Computed values

| compound | space group | case | theory | remark | result |
|---|---|---|---|---|---|
| rhenium (Re) | P63/mmc | unsupported (0001) film with a thickness of 2.23 nm, made, 10-layer slab at 300 K, current in the [1-100] direction | PBEsol + non-self-consistent spin-orbit coupling on rescaled r2SCAN geometries | not checked against measurements | G_ball/W 29.0 G₀/nm; area-specific ballistic conductance G_bal/A 1.01 ×10¹⁵ S/m²; specific ballistic conductance (G/A) divided by its bulk value 1.04; ratio of electrical conductivity to that of the bulk for a common constant relaxation time 1.02 |
| Ge(001)–GeO2 interface model 2 | - | O atom (bonded to 2 Ge at 1.75 to 1.76 Å with an angle of 121°; 2.1 Å from the defect's centre; 0.7 Å into the amorphous GeO2 from the interface) at a Ge dangling bond (backed by two O and one Ge) with added F (charge 0; 1.7 Å into the amorphous GeO2 from the interface) in a stack | r2SCAN ΔSCF on HSE06 geometries | atoms' shifts narrowly missed their lab check; one small model of the interface | core-level shift (CLS) of O 1s from its mean binding energy inside the pristine (defect-free) amorphous GeO2 -0.89 eV |
| free monolayer of h-BN | - | one impact of a neutral 15 eV Ar atom, incident along the normal, on a line that passes 0.71 Å from B at the top and 0.73 Å from N at the top, slab at 0 K, at the moment of the greatest force on the projectile | RPBE on r2SCAN geometries | not checked against measurements; one trajectory, not a mean | system potential energy measured from that of the unperturbed target and the free projectile 7.71 eV |
| gaseous TaF4(SMe) | - | name: tetrafluoro(methanethiolato)tantalum | G0W0@ωB97X-D3(BJ)//ωB97X-D3(BJ) | not checked against measurements | BE of occupied level 7 (levels counted from the highest, degeneracies grouped) 15.5 eV; BE of occupied level 8 (levels counted from the highest, degeneracies grouped) 15.6 eV; BE of occupied level 9 (levels counted from the highest, degeneracies grouped) 15.8 eV; BE of occupied level 10 (levels counted from the highest, degeneracies grouped) 16.0 eV; BE of occupied level 11 (levels counted from the highest, degeneracies grouped) 16.1 eV; BE of occupied level 12 (levels counted from the highest, degeneracies grouped) 16.7 eV |
| Sc-O bond breaking by HF2⁻(aq) in Sc2O3 modeled as a ScF2(H2O)-OSc(OH)2(H2O) cluster | - | 3 additional explicit water molecules, 1 M etchant, pathway in which the metal first binds the incoming group | r2SCAN-D4/SMD//B3LYP-D4 | this method missed its lab check; the change with temperature is unreliable; the metal has fewer neighbors than in many solids, so may react far more easily than its film; the metal may hold too few waters; ωB97M-V's barriers on metals are below measured ones; forms with a further bridge, which can be much lower, were left out | per-bond log10 TST rate (rate in s⁻¹) for 1 M etchant at T = 80 °C 8.1 |
| amorphous In-Ga-Zn oxide (In:Ga:Zn = 5:1:6) | - | Ga atom (bonded to 4 O; 2.92 Å from the defect) at interstitial H (charge -1; as a hydroxyl; nearest metals Zn at 2.6 Å, In at 2.7 Å, Ga at 2.8 Å, In at 2.9 Å and In at 2.9 Å) | DFT (r2SCAN) | not checked against measurements; a learned potential made the glass; it may ionize in a larger cell; metals trap two of the electrons, and in HSE06 such forms are almost never as stable as charge +1; without the cell's charged background, about 0.2 eV higher per unit of positive charge; with the core hole its sign may differ | Ga 1s XPS binding energy shift (initial-state approximation) referenced to the mean of all Ga sites in the defect-free film 0.53 eV; initial-state chemical shift of the Ga 1s XPS binding energy from the same atom's defect-free value 0.16 eV |
| monoclinic zirconium oxide | - | C incorporated on the O sublattice adjacent to Sr incorporated on the Zr sublattice (CO–SrZr), charge +2, at a 3-fold site of O, C1 symmetry, local vibrational mode: the 3rd highest of 3 | DFT (r2SCAN) | the structure may be metastable in r2SCAN | mode kinetic energy fraction on O at 1.32 Å from the defect's C 0.44; mode kinetic energy fraction on O at 1.30 Å from the defect's C 0.41; proportion of the vibrational mode's kinetic energy localised on the carbon of the defect 0.11 |
| diffusion of the pair of substitutional Fe and a vacancy on Ti sites along the Σ13 (510)[001] symmetric tilt grain boundary in rock-salt TiN | - | - | DFT-PBEsol | not checked against measurements | migration barrier along [001] 2.86 eV; migration barrier along [1-50] 3.93 eV; lowest-direction migration energy relative to bulk -0.30 eV; migration barrier in the easiest direction minus the bulk's, plus the segregation energy -1.31 eV |
| wurtzite gallium(III) nitride | P63mc | Fe incorporated on the Ga sublattice adjacent to Sc incorporated on the Ga sublattice (FeGa–ScGa), charge +1, spin 2, about C1 symmetry, nucleus: Ga with 4 N at 1.92 to 1.97 Å, 3.24 Å from the atom with the most spin | PBEsol on HSE06 geometries | - | ⁶⁹Ga quadrupole coupling constant 14.3 MHz; atomic spin population (Voronoi partitioning) 0.017 electrons |
| α-germanium monoselenide | - | Bi incorporated on the Ge sublattice (BiGe) | hybrid DFT (HSE06) | - | r_min(Bi–Se), charge state q = +1 2.72 Å; bismuth displacement from the lattice site in the +1 charge state 0.16 Å; r_min(Bi–Se), charge state q = -1 2.74 Å; bismuth displacement from the lattice site in the -1 charge state 0.88 Å |
| gaseous Hf(OMe)4(SMe2) | - | name: (dimethyl sulfide)tetramethoxohafnium | B2GP-PLYP-D3(BJ)//ωB97X-D3(BJ) | not checked against measurements | vertical ionization energy 8.94 eV; adiabatic ionization potential 7.88 eV; adiabatic electron affinity (AEA) with the anion as a loose complex of fragments 0.04 eV; VDE (fragmented anion, loosely held together) 3.78 eV |
| amorphous In-Ga-Zn-O (In:Ga:Zn = 1:2:1) | - | Ga atom (bonded to 4 O at 1.84 to 1.98 Å), non-defective cell, melt-quench realization 5 | r2SCAN with semicore states | such values missed their lab check; a learned potential made the glass | C_Q(⁷¹Ga) 25.3 MHz |
| beryllium selenide (BeSe) | F-43m | (100) cleavage, cleaved between atomic layers 1.29 Å apart, one surface Se-terminated and the other Be-terminated | DFT (r2SCAN) | - | rigid decohesion energy at an opening of 1.05 Å 2.533 J/m2; rigid decohesion energy at an opening of 1.4 Å 3.533 J/m2; rigid decohesion energy at an opening of 1.9 Å 4.437 J/m2; rigid decohesion energy at an opening of 2.6 Å 4.868 J/m2; rigid decohesion energy at an opening of 3.6 Å 5.019 J/m2 |
| reaction AlH(acac)* → Al(acac)* + H* on Al/Cu-terminated θ-CuAl2(101) | - | acac: acetylacetonate | harmonic transition-state theory on RPBE//rev-vdW-DF2 | - | 200 °C forward rate constant, log10(k/s⁻¹) 12.9; 300 °C forward rate constant, log10(k/s⁻¹) 13.1; 400 °C forward rate constant, log10(k/s⁻¹) 13.1; log10 of the reverse rate constant in s⁻¹ at 300 °C, per site at unit coverages 13.0 |
| reaction Ti(N(CH3)2)2Cl* → Ti(N(CH3)2)Cl* + N(CH3)2* on Si/Ti-terminated C54-TiSi2(131) (axes a < b < c) | - | - | RPBE//rev-vdW-DF2 | this method puts whole depositions too far uphill | ΔEr (each adsorbed species calculated separately) -0.09 eV |
| hafnium orthosilicate (HfSiO4) | I41/amd | N incorporated on the O sublattice (NO), dopant-favourable growth limit, (Δμ_N, Δμ_O) = (-1.03, -3.85) eV with respect to the elements | r2SCAN with HSE06 band edges | not checked against measurements | defect formation energy at the valence band maximum (q = +3) -1.27 eV; defect formation energy at the valence band maximum (q = +2) 0.42 eV; defect formation energy at the valence band maximum (q = +1) 1.16 eV; defect formation energy at the valence band maximum (q = 0) 2.52 eV; defect formation energy at the valence band maximum (q = -1) 5.14 eV; defect formation enthalpy with the Fermi energy at midgap 1.51 eV |
| Ru(CH3CH(CH2)CH3)Cl3(ad) + H(ad) → RuCl3(ad) + CH3CH(CH3)CH3(ad) (RuAl(110) slab, Al/Ru termination) | - | - | rev-vdW-DF2 | this method missed its lab check | ETS − EIS, with the reactants adsorbed separately as the initial state 0.95 eV |
| Ni2Al3 | P-3m1 | Sb diffusion via vacancies, on the Al sublattice, in a pair with one Al vacancy | DFT (r2SCAN) | not checked against measurements; the host rearranges differently round the pair and the lone vacancy; in the lowest pair an atom of Ni has filled the Al vacancy and left its own site empty | solute–vacancy binding energy (positive = attractive) 0.75 eV |
| interstitial H in amorphous In-Si-O with an In/Si atomic ratio of 14/1 | - | charge state +1, H forms a hydroxyl on an O with three In neighbours (2.18, 2.26, 2.51 Å), nearest other O 1.68 Å from H | DFT (r2SCAN) | a learned potential made the glass; this method's wavenumbers just missed their lab check | O-H stretching mode frequency (harmonic) 3080 1/cm; O–H distance 0.996 Å; q_Bader(H) 0.59 e |
| RuAl(110)/Pca2_1-Hf0.5Zr0.5O2(001)/RuAl(110) heterostructure under short-circuit boundary conditions | - | 8 cation planes thick, ordered alloy, CsCl-type RuAl strained to fit the film, abrupt single-domain model, polarization counted from cubic fluorite, with 1/2 H added for each outermost cation at its top interface, polarized away from the top interface, at the interface that the polarization points toward | r2SCAN+rVV10 | not checked against measurements; the film reconstructed here | area-normalised count of contacts from film oxygen to electrode aluminum 5.0 per nm²; minimum d(O–Al) across the interface (film O, electrode Al) 1.83 Å; average O(film)–Al(electrode) contact distance 1.91 Å; area-normalised count of contacts from film oxygen to electrode ruthenium 6.3 per nm²; minimum d(O–Ru) across the interface (film O, electrode Ru) 2.17 Å; average O(film)–Ru(electrode) contact distance 2.30 Å |
| amorphous WO3 | - | reaction W-O + HCl → W-Cl + H-O of one molecule with one W-O bond, at one 1.7 Å bond picked for a low transition state, with the attacked W bonded to 4 O, and the leaving O to 1 W | r2SCAN+rVV10 | this method missed its lab check on reaction energies; a learned potential made the glass; other bonds change too; its cells are open ones, with large voids; the search is unsure in glasses with a metal; the molecule splits at another bond first; the attacked bond doesn't fully break | energy change on reaction, starting from the free gas and the gas-free glass (negative when favoured) -1.20 eV |
| single tungsten adatom on aluminum (111) subjected to 1.5% in-plane biaxial compression | - | - | r2SCAN+rVV10 | the adatom is metastable, as it's lower once it enters or rearranges the surface | d_min(adatom–Al) at the lowest-energy adsorption site 2.29 Å; height h at the preferred adsorption site, above the top atom of the clean surface 1.47 Å; abs(μ_spin) on the adatom (Hirshfeld, lowest site) 0.35 μB |
| ligand redistribution PtHF5(g) + AlH3(g) → PtH2F4(g) + AlH2F(g) | - | - | ωB97X-D3(BJ) | a species has a lower, rearranged form | ΔS_rxn at 298 K and 1 bar 13.9 J/(mol K); zero-point vibrational energy contribution to the heat of reaction 9.4 kJ/mol |
| bare Ta(110) | - | Al atom (in C2H5Al; bonded to 2 C, and to 3 Ta of the surface) of reacted AlMe2Cl (split into C2H5Al (on Ta), H (on Ta) and Cl (on Ta)), coverage 0.81 per nm² | r2SCAN on r2SCAN+rVV10 geometries | other products may be lower | initial-state Bader charge of Al (no core hole) 1.21 e; Bader atomic charge q(Al) in the core-hole final state, hole charge counted 0.56 e; Bader electrons gained by the adsorbate upon core-hole creation (overestimates the charge transfer) 1.33 |
| Ir interstitial in a-Nb2O5 | - | in charge state -1, EF = (E_VBM + E_CBM)/2, averaged over the most favourable site per cell | DD-PBE0 on r2SCAN geometries | not checked against measurements; a learned potential made the glass; the glass settled further in some cells | solution energy referenced to the isolated Ir atom -2.42 eV |
| the gas-phase dissociative electron attachment e⁻ + Nb(OMe)3 → Nb(OMe)2⁻ + OCH3 | - | - | CCSD(T)//ωB97X-D3(BJ) | not checked against measurements | thermochemical threshold Eth(0 K) 3.74 eV |
| Mn diffusion along the (11-21)[1-100] symmetric tilt grain boundary in hcp Ru | - | - | DFT (r2SCAN) | this method missed its lab check | Mn–V pair migration energy along [1-100] (Ru sites) 1.39 eV; Mn–V pair migration energy along [11-2-6] (Ru sites) 1.39 eV |
| β-Si3N4(10-10) with 4.5 NH2/nm² and 4.5 NH/nm² | - | band of the N-H stretch of NH bonded to two Si (2 modes per cell) at the reacting site after the step N-H* + HfCl4 → N-HfCl3* + HCl, slab model with a cell area of 1.3 nm² | DFT-PBEsol | not checked against measurements; the product may have lower forms; rough, from few k-points | IR intensity per cell summed over both in-plane directions 70 km/mol |
| reactant complex of the gas-phase oxidative addition Rh(EtCp)(CO) + CH3OH → RhH(CH3O)(EtCp)(CO) | - | singlet spin state | ωB97M-V//ωB97X-D3(BJ) | not checked against measurements | enthalpy minus the summed enthalpies of the isolated reactants, all at 298 K -81.4 kJ/mol |
| all-amorphous HfO2-on-In3GaZn2O8 stack | - | Zn atom (bonded to 4 O at 1.89 to 1.99 Å; 2.2 Å from the defect's centre; 5.0 Å into the amorphous In3GaZn2O8 from the interface) at interstitial H (charge +1; 3.2 Å into the amorphous In3GaZn2O8 from the interface) in a stack | hybrid DFT (HSE06) | one small model of the interface | IAO partial charge on Zn in the ground state 1.53 e |
| adsorbate-free Cu (111) facet | - | surface Cu atom (bonded to 9 Cu, and to N of the adsorbate; 0.2 Å above the adsorbate-free surface's top heavy atom) beside the adsorbed product of the step NMe2* → MeN=CH2* + H* (earlier: NMe2 is adsorbed alone), adsorbed at a surface density of 1.14 × 10¹⁴ per cm² | r2SCAN+rVV10 | the product may have lower forms | length of the shortest copper–copper bond 2.52 Å; longest Cu-Cu bond distance 2.62 Å; d(Cu–N_ads) 2.05 Å |
| GaAlSb2 | P-4m2 | Ni incorporated on the Al sublattice (NiAl), alloy with an ordered atomic arrangement | hybrid DFT (HSE06) | spin-orbit coupling matters here, and is left out; may be too deep; less sure for a partly filled d or f shell; a charge may not be stable; this method missed its lab check | (1-/2-) level relative to the valence band maximum 0.85 eV; (1-/2-) level's depth below the conduction band minimum 0.24 eV |